First-principles data

Q: What does RPBE//rev-vdW-DF2 give for SiH4 adsorbed on Ni/Si-terminated NiSi(111) precovered with 1.9 (EtCp) per nm² (1.54 nm² cell) (remark: the same calculation in rev-vdW-DF2 missed its lab check on clean surfaces; an adsorbed state may be short-lived)?
A: The adsorption energy ΔE_ads (exothermic negative) is 0.12 eV.

Task: estimate the HSE06-D3//r²SCAN+rVV10 result for SiF4 on hydroxylated bixbyite In2O3(111) with 3.4 bridging OH per nm² (molecular adsorbate, areal density 0.56 nm⁻²) (remark: not checked against measurements).
Answer: adsorbate binding energy Eb (more negative = stronger binding) -1.65 eV

Task: estimate the RPBE//rev-vdW-DF2 result for Ru(cymene)(chd) adsorbed on Ru(10-15) precovered with 5.9 CO per nm² (1.69 nm² cell, chd: 1,3-cyclohexadiene, cymene: p-cymene) (remark: the same calculation in rev-vdW-DF2 missed its lab check on clean surfaces; an adsorbate's ring lies on the surface, and has nearly left its metal).
Answer: adsorption energy ΔE_ads (exothermic negative) 1.31 eV and change in adsorption energy relative to the clean surface (positive = weaker binding) 3.36 eV

Q: What does r²SCAN+rVV10//rev-vdW-DF2 give for Co(iPr-dad)2 adsorbed on Si-terminated CoSi2(111) precovered with 6.1 Co per nm² (1.49 nm² cell, iPr-dad: 1,4-diisopropyl-1,4-diazabutadiene) (remark: the same calculation in rev-vdW-DF2 missed its lab check on clean surfaces; may include the slab's own magnetism)?
A: The adsorption energy ΔE_ads (exothermic negative) is -3.25 eV.

Task: estimate the rev-vdW-DF2 result for Rh(CH2CHCH2)(CO)2(ads) on H-precovered Rh(211) with an H areal density of 11.2 × 10^14 cm⁻² (supercell area of 1.07 nm²) (remark: this method missed its lab check on clean surfaces).
Answer: adsorption energy ΔE_ads (exothermic negative) -3.34 eV

Task: estimate the HSE06-D3//r²SCAN+rVV10 result for NH2 adsorbed on AlN(10-10), with one F on each top Al and one H on each top N (coverage 1.08 per nm², intact) (remark: not checked against measurements).
Answer: adsorbate binding energy Eb (more negative = stronger binding) -0.56 eV

Q: What does RPBE//rev-vdW-DF2 give for MoBr4* on Mo3Si(110) (Si-terminated) with 14.8 H per nm² pre-adsorbed (supercell area of 1.35 nm²) (remark: the same calculation in rev-vdW-DF2 missed its lab check on clean surfaces; the layer rearranges into a higher form than its reference, and a lower one may exist; an adsorbed state may be short-lived)?
A: The adsorption energy ΔE_ads (exothermic negative) is -1.06 eV.

Task: estimate the r²SCAN+rVV10 result for octafluorocyclobutane adsorbed on bare Ni(111) (molecular adsorbate, areal density 1.20 nm⁻²) (remark: this method missed its lab check).
Answer: adsorbate binding energy Eb (more negative = stronger binding) -0.42 eV

Q: What does r²SCAN+rVV10//rev-vdW-DF2 give for CuCl* on Al-terminated θ-CuAl2(001) with 19.2 H* per nm² already present (supercell area of 1.46 nm²) (remark: the same calculation in rev-vdW-DF2 missed its lab check on clean surfaces)?
A: The adsorption energy ΔE_ads (exothermic negative) is -4.38 eV.

Q: What does RPBE//rev-vdW-DF2 give for I(ads) on NbSi2(10-12) (Si termination, O precoverage 11.7 nm⁻²) (supercell area of 1.53 nm²) (remark: the same calculation in rev-vdW-DF2 missed its lab check on clean surfaces; the surface itself rearranges; the layer rearranges into a higher form than its reference, and a lower one may exist; the layer has a lower arrangement that the search missed; may include a further rebuilding of the surface)?
A: The adsorption energy ΔE_ads (exothermic negative) is -1.52 eV and the change in adsorption energy relative to the clean surface (positive = weaker binding) is 0.73 eV.

Q: What does ωB97M-V//r²SCAN+rVV10 give for SiMe3Cl adsorbed on Si(111), with one F on each top Si atom (coverage 0.87 per nm², intact) (remark: not checked against measurements; an idealized termination)?
A: The adsorbate binding energy Eb (more negative = stronger binding) is -0.28 eV.

Q: What does ωB97M-V//r²SCAN+rVV10 give for BF3 adsorbed on bare rutile SnO2(110) (coverage 0.78 per nm², intact) (remark: not checked against measurements; depends on the slab's thickness; at best metastable, as a reacted form is lower in r2SCAN+rVV10)?
A: The adsorbate binding energy Eb (more negative = stronger binding) is -1.05 eV.